DFT results

At the GFN1-xTB (tight binding) level, ordered InP0.6As0.4 (I-4m2, tetragonal) (+0.5% uniaxial strain along [100]) shows an elastic strain energy of 0.124 meV/atom and a stress along the uniaxial loading direction (positive for tension) of 0.291 GPa.

At the PET-MAD-S 1.6 (machine-learned potential) level, GaSb (gallium(III) antimonide) (I-4m2, tetragonal) (-2.25% uniaxial strain along [110], other dimensions held) shows an elastic strain energy of 4.694 meV/atom and a stress along the uniaxial loading direction (positive for tension) of -2.893 GPa.

According to GGA-PBEsol, InAl3AsBi3 (Cm) (-2.4% biaxial strain in the (001) plane) has an elastic strain energy of 8.575 meV/atom and a ⟨σ_∥⟩ (tension positive) of -1.836 GPa.

According to MACE-MPA-0 (machine-learned potential), C2TaTiVW (Pm, monoclinic) (+1.5% uniaxial strain along [100]) has an elastic strain energy of 2.491 meV/atom and a stress along the uniaxial loading direction (positive for tension) of 4.268 GPa.

According to GFN1-xTB (tight binding), AlGa2In3N6 (P3m1, trigonal) (+1.5% shear strain between [11-20] and [1-100]) has an elastic strain energy of 0.390 meV/atom and a σ_shear of 0.563 GPa.

According to PET-OMat-S (machine-learned potential), NbScSn4 (F222, orthorhombic) (+3% biaxial strain in the (010) plane, other dimensions held) has an elastic strain energy of 23.72 meV/atom and a ⟨σ_∥⟩ (tension positive) of 5.199 GPa.

According to GGA-PBEsol, an ultrathin sheet of HfSe8Sn3 (-2% biaxial strain in its plane) has an elastic strain energy of 8.611 meV/atom and a mean normal membrane stress (tension positive) of -1.694 N/m.

At the PET-OMAD-S (machine-learned potential) level, PtS8SnZr2 (C2/m, monoclinic) (+2.4% biaxial strain in the (100) plane) shows an elastic strain energy of 5.585 meV/atom and a ⟨σ_∥⟩ (tension positive) of 1.678 GPa.

According to GGA-PBE, CdMgSTe (R3m, rhombohedral) (+3% biaxial strain in the (10-10) plane, other dimensions held) has an elastic strain energy of 14.12 meV/atom and a ⟨σ_∥⟩ (tension positive) of 2.536 GPa.

According to GFN1-xTB (tight binding), Ir6Pt (R-3m, rhombohedral) (+1% uniaxial strain along [0001]) has an elastic strain energy of 0.901 meV/atom and a stress along the uniaxial loading direction (positive for tension) of 1.924 GPa.

At the PET-MAD-S 1.6 (machine-learned potential) level, ordered Sc0.8In0.2N (Immm, orthorhombic) (-1.6% biaxial strain in the (010) plane) shows an elastic strain energy of 8.097 meV/atom and a ⟨σ_∥⟩ (tension positive) of -7.343 GPa.

According to PET-OMat-S (machine-learned potential), PtSi2Zr (Pmn2_1, orthorhombic) (+2.4% biaxial strain in the (010) plane, other dimensions held) has an elastic strain energy of 18.41 meV/atom and a ⟨σ_∥⟩ (tension positive) of 7.276 GPa.

According to PET-OMat-S (machine-learned potential), Nd2O7V2 (Fd-3m, cubic) (+3% biaxial strain in the (001) plane, other dimensions held) has an elastic strain energy of 26.79 meV/atom and a ⟨σ_∥⟩ (tension positive) of 10.70 GPa.

According to Stillinger-Weber (force field), CdSeTeZn (R3m, rhombohedral) (+3.6% shear strain between [1-100] and [0001]) has an elastic strain energy of 2.866 meV/atom and a σ_shear of 0.902 GPa.

According to MACE-MPA-0 (machine-learned potential), Hf2O7SSi2 (Cm, monoclinic) (+3.6% shear strain between [100] and [010]) has an elastic strain energy of 2.218 meV/atom and a σ_shear of 1.573 GPa.

At the r2SCAN+rVV10 level, ordered InP0.6Sb0.4 (Cm, monoclinic) (+3.6% biaxial strain in the (001) plane) shows an elastic strain energy of 20.54 meV/atom and a ⟨σ_∥⟩ (tension positive) of 3.085 GPa.

According to non-SCC DFTB (tight binding), quartz (silicon(IV) oxide) (P3_221, trigonal) (+3% uniaxial strain along [1-100], other dimensions held) has an elastic strain energy of 2.675 meV/atom and a stress along the uniaxial loading direction (positive for tension) of 2.429 GPa.

According to rigid-ion Morse (force field), BaSnO3 (barium metastannate) (Imma, orthorhombic) (+1.6% uniaxial strain along [001]) (remark: doubtful) has an elastic strain energy of 2.555 meV/atom and a stress along the uniaxial loading direction (positive for tension) of 3.614 GPa.

At the MACE-MPA-0 (machine-learned potential) level, CNTaW (Pmm2, orthorhombic) (+2% biaxial strain in the (001) plane, other dimensions held) shows an elastic strain energy of 18.56 meV/atom and a ⟨σ_∥⟩ (tension positive) of 13.38 GPa.

According to MACE-MPA-0 (machine-learned potential), AlIn5P6 (P-4m2, tetragonal) (+2.4% uniaxial strain along [001], other dimensions held) has an elastic strain energy of 4.526 meV/atom and a stress along the uniaxial loading direction (positive for tension) of 2.350 GPa.

According to r²SCAN, Tl2SnCl6 (thallium hexachlorostannate) (Fm-3m, cubic) (-2.4% biaxial strain in the (001) plane) has an elastic strain energy of 3.030 meV/atom and a ⟨σ_∥⟩ (tension positive) of -0.780 GPa.

According to GGA-PBEsol, hexagonal lanthanum tribromide (-2.4% biaxial strain in the (0001) plane) has an elastic strain energy of 3.941 meV/atom and a ⟨σ_∥⟩ (tension positive) of -0.840 GPa.

According to optB88-vdW, Ta (Im-3m) (+1.5% biaxial strain in the (110) plane) (remark: doubtful) has an elastic strain energy of 6.852 meV/atom.

According to GGA-PBEsol, NaLiNb2O6 (R3) (+3.6% biaxial strain in the (0001) plane) has an elastic strain energy of 16.08 meV/atom and a ⟨σ_∥⟩ (tension positive) of 6.179 GPa.